Calculated properties

Formula; System; Functional; Remark; Isotropic ⁶⁷Zn hyperfine coupling [MHz]; Principal ⁶⁷Zn hyperfine value (smallest in size) [MHz]; Principal ⁶⁷Zn hyperfine value (middle in size) [MHz]; Principal ⁶⁷Zn hyperfine value (largest in size) [MHz]
a-GaZnO (Ga:Zn = 1:5); "Zn atom (neighbours O at 1.93, 1.98, 2.01 and 2.09 Å; nearest metal Zn at 2.76 Å; 2.12 Å from the defect) at an O vacancy holding one H (charge 0; as H on metal; the missing O was bonded to 4 Zn; nearest metals Zn at 1.8 Å, Zn at 1.9 Å, Zn at 2.1 Å, Zn at 2.4 Å and Zn at 3.6 Å)"; LAK on r2SCAN geometries; "not checked against measurements; a learned potential made the glass; the isotropic part lacks core polarization; this form is never the stable one in HSE06"; 13.5; 12.5; 13.0; 15.0
a-GaZnO (Ga:Zn = 1:2); "Zn atom (neighbours O at 1.92, 1.94, 1.99 and 2.05 Å; nearest metal Zn at 2.72 Å; 4.99 Å from the defect) at an O vacancy holding one H (charge 0; as H on metal; the missing O was bonded to 1 Ga and 3 Zn; nearest metals Ga at 1.7 Å, Zn at 2.0 Å, Zn at 2.8 Å, Zn at 3.1 Å and Ga at 3.5 Å)"; HSE06 on r2SCAN geometries; "not checked against measurements; a learned potential made the glass; the structure isn't a minimum in HSE06; it may ionize in a larger cell; the isotropic part lacks core polarization; this form is never the stable one in HSE06"; 17.9; 17.5; 17.7; 18.6